Calculated properties

Within r²SCAN+rVV10, SiMe3Cl adsorbed on bare α-quartz SiO2(0001), closed by siloxane bridges (coverage 0.70 per nm², intact) is found to have a shortest adsorbate-surface H(ads)···O(surf) contact (non-bonded) of 2.58 angstrom.